Simulation summary

compound & space group & theory & result \\
\hline
CdBi$_{2}$O$_{4}$ & C2/m, monoclinic & DFT-HSE06 & calculated least direct gap 3.52 eV \\
SnSe, doped with 10^16 cm⁻³ N, grown at 500 °C with anion share 0 & - & VASP (PBEsol) & log10 of the holes per cm³ 17.41 \\